DFT-PBEsol run on PdNi2 in P-3m1, No. 164 finished: C13 = 134.3 GPa, C33 = 368.0 GPa, C44 = 82.05 GPa, Poisson's ratio (Hill) = 0.317, longitudinal wave velocity of the polycrystalline aggregate = 5.651 km s⁻¹, v_t (polycrystal) = 2.924 km s⁻¹
rev-vdW-DF2 run on CuFeOS in P4/nmm, No. 129 finished: magnetic moment per atom = 0.99 μB per atom